We ran r2SCAN on r2SCAN+rVV10 geometries on a P atom (in a molecule with no bond to the surface; bonded to 3 O and C) of intact adsorbed BuPO3H2 on non-crystalline SiO$_2$ carrying 4.1 Si-CH$_3$ terminations per nm² of surface (0.69 nm⁻² coverage) (remark: one small patch, and a learned potential made the glass) and found that its Bader charge of P (ground state) is 3.49 e, its Bader charge of P (with the core hole, counting its charge) is 2.77 e and its adsorbate's gain of Bader electrons with the core hole (which overstates the charge transfer) is 0.07. When a surface P atom (bonded to H and 3 In; 0.4 Å below the adsorbate-free surface's top heavy atom) beside reacted HBr (split into Br (on In) and H (on P)) on pristine InP(110) (0.68 nm⁻² coverage) is calculated with r2SCAN on r2SCAN+rVV10 geometries (remark: other products may be lower), the Bader charge of P (ground state) is -0.19 e and the Bader charge of P (with the core hole, counting its charge) is -0.58 e. We ran r2SCAN meta-GGA on P bound to the Al vacancy in NiAl (nickel monoaluminide) [Pm$\bar{3}$m] (P coordinated by 8 Ni and 6 Al) and found that its Bader charge of P is -0.53 e and its Bader volume of P is 13.5 Å³. When P$_{Ge}$–Si$_{Ge}$ in diamond-cubic germanium (at the measured lattice, charge +1, atom: P with 1 Si at 2.35 Å and 3 Ge at 2.43 Å, part of the defect) is calculated with r2SCAN meta-GGA, the Bader charge of P (ground state) is -0.81 e. We ran r2SCAN meta-GGA on O on C's site next to P on C's site in 4H-SiC [P63mc] (4H polytype, charge +1, on the C site with 4 Si at 1.89 Å, atom: P with 4 Si at 2.16 to 2.24 Å, part of the defect) and found that its Bader charge of P (ground state) is -1.95 e. When a P atom (bonded to 3 Cl, and to Si of the surface) of intact adsorbed PCl3 on unpassivated silicon (100) in the p(2×2) tilted-dimer structure (0.85 nm⁻² coverage) is calculated with r2SCAN on r2SCAN+rVV10 geometries (remark: at best metastable, as a reacted form is lower; less sure, as electrons probably drifted into a level that the hole pulls down), the Bader charge of P (with the core hole, counting its charge) is 0.49 e and the adsorbate's gain of Bader electrons with the core hole (which overstates the charge transfer) is 0.70. We ran r2SCAN meta-GGA on P on N's site next to interstitial H in wurtzite GaN [P63mc] (charge -1, atom: P with 4 Ga at 2.20 to 2.25 Å, part of the defect) and found that its Bader charge of P (ground state) is -1.04 e. When phosphorus on an arsenic site at an antiphase domain boundary lying on (110) in InAs (indium monoarsenide) [F$\bar{4}$3m] (translated along the interface relative to the ideal geometry, total charge 0) is calculated with r2SCAN meta-GGA, the Bader charge of P (on the site nearest the fault plane) is -0.71 e, the distance from P to its nearest atom (on the site nearest the fault plane) is 2.351 Å, the Bader charge of P (far from the fault) is -0.96 e, the distance from P to its nearest atom (far from the fault) is 2.573 Å and the relaxation volume (far from the fault) is -6.1 Å³. When As on Ga's site in zinc-blende GaP [F-43m] (charge 0, atom: P with 3 Ga at 2.36 Å and 1 As at 2.47 Å, 2.5 Å from the defect) is calculated with r2SCAN meta-GGA, the Bader charge of P (ground state) is -0.69 e and the change in the Bader charge of P (from the perfect crystal) is 0.11 e. We ran r2SCAN meta-GGA on P interstitial in a-Ti$_{42}$C$_{17}$N$_{41}$ (atom relaxed after insertion at the largest voids, unweighted mean over sites) (remark: a learned potential made the glass) and found that its Bader charge of P (at the easiest hop's saddle) is 0.02 e, its Bader volume of P (at the easiest hop's saddle) is 17.5 Å³, its magnetic moment of P (at the easiest hop's saddle) is 0.0 μB and its distance from P to its nearest atom (at the easiest hop's saddle) is 1.87 Å. When a P atom (bonded to 3 H, and to Zn of the surface) of intact adsorbed PH3 on pristine surface of amorphous InGaZnO$_4$ (0.86 nm⁻² coverage) is calculated with r2SCAN on r2SCAN+rVV10 geometries (remark: one small patch, and a learned potential made the glass), the Bader charge of P (ground state) is 1.53 e, the Bader charge of P (with the core hole, counting its charge) is 0.28 e and the adsorbate's gain of Bader electrons with the core hole (which overstates the charge transfer) is 0.29. We ran r2SCAN meta-GGA on P$_{Si}$–H$_{i}$ in Si$_2$N$_2$O (disilicon dinitride oxide) [Cmc2$_1$] (charge -2, atom: P with 2 N at 1.78 to 1.82 Å and 1 Si at 2.28 Å, part of the defect) and found that its Bader charge of P (ground state) is 0.66 e. When a P atom (in C4H10O3P; bonded to 3 O and C) of reacted BuPO3H2 (split into C4H10O3P (on Hf) and H (on O)) on hydroxylated m-HfO$_2$($\bar{1}$11) with terminal and bridging OH coverages of 2.3 and 2.3 nm⁻² (0.76 nm⁻² coverage) is calculated with r2SCAN on r2SCAN+rVV10 geometries (remark: other products may be lower), the Bader charge of P (ground state) is 3.52 e, the Bader charge of P (with the core hole, counting its charge) is 2.83 e and the adsorbate's gain of Bader electrons with the core hole (which overstates the charge transfer) is 0.18. When P solute atom at an Te lattice site, coherent TB on (111), in CdTe (cadmium(II) telluride) [F$\bar{4}$3m] (rotation-type twin, total supercell charge -1) is calculated with r2SCAN meta-GGA, the Bader charge of P (on the site nearest the fault plane) is -0.83 e, the distance from P to its nearest atom (on the site nearest the fault plane) is 2.508 Å, the Bader charge of P (far from the fault) is -0.83 e and the distance from P to its nearest atom (far from the fault) is 2.506 Å. When a P atom (bonded to 3 H, and to Ru of the surface) of intact adsorbed PH3 on bare Ru(0001) (coverage 0.99 per nm²) is calculated with r2SCAN on r2SCAN+rVV10 geometries (remark: at best metastable, as a reacted form is lower), the Bader charge of P (ground state) is 1.58 e, the Bader charge of P (with the core hole, counting its charge) is 0.26 e and the adsorbate's gain of Bader electrons with the core hole (which overstates the charge transfer) is 0.77.